Computed values

InS, sheet, -0.75% uniaxial strain in its plane, at right angles to a shortest lattice vector by HSE06@PBE → electron affinity χ 4.4 eV
InGe2SbS5, 2D form by DFT-PBE (remark: doubtful) → electron affinity χ 5.4 eV
Sb4Se3Te3, sheet, +1.5% biaxial strain in its plane by DFT-PBE → electron affinity χ 5.0 eV
LiInCl4, 2D form by DFT-HSE06 → electron affinity χ 4.2 eV
InGaSe2, 2D form, +1% biaxial strain in its plane by DFT-PBEsol (remark: doubtful) → electron affinity χ 4.5 eV
germanium selenide, 2D form, +1.5% biaxial strain in its plane by DFT-PBE → electron affinity χ 3.8 eV
InSb3Te6, 2D form by BLYP (remark: doubtful) → electron affinity χ 4.4 eV
Sn2SSe, 2D form, on the lattice of Pb2SSe by DFT-PBE (remark: doubtful: the k-points may have missed a band edge, or a crossing of bands) → electron affinity χ 3.6 eV
HgZnCl4, sheet, +1.5% uniaxial strain in its plane, at right angles to a shortest lattice vector by HSE06@PBE → electron affinity χ 4.6 eV
Ga4N3Cl3, 2D form, +2% uniaxial strain along a shortest lattice vector by DFT (LDA) (remark: doubtful) → electron affinity χ 4.6 eV
Mo2Te3S, 2D form by DFT (LDA) (remark: doubtful) → electron affinity χ 3.8 eV
BiSbSe3, 2D form by rev-vdW-DF2 (remark: doubtful) → electron affinity χ 5.1 eV
WMoS4, sheet, +1% uniaxial strain in its plane, at right angles to a shortest lattice vector by HSE06@PBE → electron affinity χ 3.8 eV
Ga4TeSeS2, 2D form by B3LYP+D3(BJ)-ATM (remark: doubtful) → electron affinity χ 3.4 eV
PtSSe, 2D form by DFT-PBE (remark: doubtful) → electron affinity χ 4.9 eV
molybdenum disulfide, 2D form, +0.8% uniaxial strain in its plane, at right angles to a shortest lattice vector by DFT (LDA) → electron affinity χ 4.3 eV
aluminum chloride, 2D form, +2% biaxial strain in its plane by DFT-r2SCAN → electron affinity χ 2.0 eV
antimony trisulfide, 2D form, -2% biaxial strain in its plane by r2SCAN+D4 → electron affinity χ 4.7 eV
In3GaSe3S, 2D form, -2.4% biaxial strain in its plane by DFT-PBE (remark: doubtful) → electron affinity χ 4.1 eV
Zr2S3Se, 2D form, on the lattice of Sn2S3Se by DFT-PBEsol → electron affinity χ 5.3 eV
GeSSe, 2D form by DFT-HSE06 (remark: doubtful: the step to a band edge, which was taken from another method's bands, may not hold here) → electron affinity χ 5.6 eV
Sn2SeS3, sheet, +3% biaxial strain in its plane by revPBE → electron affinity χ 5.3 eV
lead chloride, 2D form by DFT-PBEsol → electron affinity χ 4.3 eV
Pb3Ge5S3Se5, sheet, on the lattice of Sn3Ge5S3Se5 by DFT-PBE (remark: doubtful) → electron affinity χ 4.3 eV